DFT results

compound	case	theory	remark	root-mean-square deviation of the formation energy from its site average, charge +2 [eV]
oxygen vacancy in amorphous InGaZnO4	Fermi level at the conduction band edge, relative to ½O2	DD-PBE0	a learned potential made the glass; not checked against measurements	0.60